First-principles data

According to r2SCAN, TiW3 (Immm) has a shear modulus of 94 GPa and a Young's modulus of 252 GPa.

According to r2SCAN, SrTiPd2Sb2 (I-42d) has a shear modulus of 37 GPa and a Young's modulus of 98 GPa.

According to PBEsol, TiNb3C3 (Pm-3m) has a shear modulus of 106 GPa and a Young's modulus of 281 GPa.

According to r²SCAN+rVV10, HfTa2Te2 (I4mm) has a shear modulus of 37 GPa and a Young's modulus of 92 GPa.

According to r2SCAN, Na2TaNbO4 (P-6m2) has a shear modulus of 106 GPa and a Young's modulus of 263 GPa.

According to PBEsol, Ni2GaAs (Pmmn) has a shear modulus of 51 GPa and a Young's modulus of 136 GPa.

At the r2SCAN level, Ca4ZrTiNb2O12 (P-1) shows a shear modulus of 89 GPa and a Young's modulus of 227 GPa.

According to r2SCAN, Zr5Ge3 (P63/mcm) has a shear modulus of 80 GPa and a Young's modulus of 198 GPa.

At the r2SCAN level, Mg3In2GaAs3Se3 (Pm) shows a shear modulus of 24 GPa and a Young's modulus of 62 GPa.

At the r²SCAN+rVV10 level, Ag2ZnSiTe4 (I-4) shows a shear modulus of 17 GPa and a Young's modulus of 45 GPa.

According to r²SCAN+U, NiPtO2 (Pmna) has a shear modulus of 49 GPa and a Young's modulus of 134 GPa.

At the r²SCAN+rVV10 level, ZnAlSbTe (P3m1) shows a shear modulus of 28 GPa and a Young's modulus of 71 GPa.

At the r²SCAN+rVV10 level, Ti3Ru3AsP2 (Cm) shows a shear modulus of 95 GPa and a Young's modulus of 250 GPa.

At the r2SCAN level, YAlTeO6 (P312) shows a shear modulus of 86 GPa and a Young's modulus of 219 GPa.

At the r²SCAN+U level, Mn2Ge3O8 (C2/m) shows a shear modulus of 57 GPa and a Young's modulus of 153 GPa.

According to r2SCAN, Mg6NbO8 (Cmmm) has a shear modulus of 106 GPa and a Young's modulus of 257 GPa.